tetragonal (P4mm) PbTiO3(001) sandwiched between SrO-terminated SrRuO3(001) electrodes under short-circuit conditions, 17 cation planes thick, ending in TiO2, cubic perovskite SrRuO3 strained to fit the film, abrupt single-domain model, with Zr in place of all the outermost cations at its top interface
functional: PBEsol on r²SCAN+rVV10 geometries
remark: not checked against measurements; sensitive to spin; a band edge is near the Fermi level in r2SCAN+rVV10, so carriers may spill into the film; carriers spilled into the film in r2SCAN+rVV10, so barriers and fields reflect a pinned band edge, not the interface
difference between the polarities in the two interfaces' mean electron barrier (polarized up minus down): 0.49 eV

w-Al0.67Sc0.33N(0001) capacitor (Pt(111) electrodes, shorted, V = 0), 8 cation planes thick, ordered alloy with zigzag chains of the rarer cation, fcc Pt strained to fit the film, abrupt single-domain model, with 1/3 N added for each outermost cation at its top interface
functional: LDA on r²SCAN+rVV10 geometries
remark: not checked against measurements
difference between the polarities in the two interfaces' mean electron barrier (polarized up minus down): -0.17 eV
energy difference between the polarities (polarized up minus down): -0.26 J/m²

a shorted capacitor of wurtzite Al0.67Sc0.33N (0001) between Al(111) electrodes, 8 cation planes thick, ordered alloy with zigzag chains of the rarer cation, fcc Al strained to fit the film, abrupt single-domain model, with 1/3 N added for each outermost cation at its top interface
functional: r²SCAN+rVV10
remark: not checked against measurements; an electrode reconstructed
difference between the polarities in the two interfaces' mean electron barrier (polarized up minus down): -0.14 eV
energy difference between the polarities (polarized up minus down): 0.04 J/m²
voltage on the top electrode that makes both polarities equally stable (to first order): -0.02 V

zero-bias MIM junction of FE Hf0.5Zr0.5O2(111) (Pca2_1) with Ru(0001) on both sides, 6 cation planes thick, ordered alloy, hcp Ru strained to fit the film, abrupt single-domain model, polarization counted from cubic fluorite, with 1/2 O removed and 1/2 F added for each outermost cation at its top interface
functional: TASK on r²SCAN+rVV10 geometries
remark: not checked against measurements
difference between the polarities in the two interfaces' mean electron barrier (polarized up minus down): 0.02 eV

zero-bias MIM junction of FE Hf0.5Zr0.5O2(001) (Pca2_1) with Mo(110) on both sides, 8 cation planes thick, ordered alloy, bcc Mo strained to fit the film, abrupt single-domain model, polarization counted from cubic fluorite, with Al in place of all the outermost cations and 1/2 O removed for each outermost cation at its top interface
functional: LDA on r²SCAN+rVV10 geometries
remark: not checked against measurements
difference between the polarities in the two interfaces' mean electron barrier (polarized up minus down): -0.76 eV
energy difference between the polarities (polarized up minus down): -0.42 J/m²

a shorted capacitor of tetragonal (P4mm) PbTiO3 (001) between Pt(001) electrodes, 17 cation planes thick, ending in PbO, fcc Pt strained to fit the film, abrupt single-domain model, with Ca in place of all the outermost cations at its top interface
functional: PBEsol on r²SCAN+rVV10 geometries
remark: not checked against measurements; carriers spilled into the film in r2SCAN+rVV10, so barriers and fields reflect a pinned band edge, not the interface
difference between the polarities in the two interfaces' mean electron barrier (polarized up minus down): -0.79 eV

w-Al0.67Sc0.33N(0001) capacitor (Mo(110) electrodes, shorted, V = 0), 8 cation planes thick, ordered alloy with zigzag chains of the rarer cation, bcc Mo strained to fit the film, abrupt single-domain model, with 1 N added for each outermost cation at its top interface
functional: TASK on r²SCAN+rVV10 geometries
remark: not checked against measurements; an electrode reconstructed
difference between the polarities in the two interfaces' mean electron barrier (polarized up minus down): -0.16 eV

a shorted capacitor of polar (Pca21) Hf0.5Zr0.5O2 (001) between Ti-ended TiN(111) electrodes, 8 cation planes thick, ordered alloy, rock-salt TiN strained to fit the film, abrupt single-domain model, polarization counted from cubic fluorite, with 1/2 F added for each outermost cation at its top interface
functional: PBEsol on r²SCAN+rVV10 geometries
remark: not checked against measurements; sensitive to spin
difference between the polarities in the two interfaces' mean electron barrier (polarized up minus down): 0.24 eV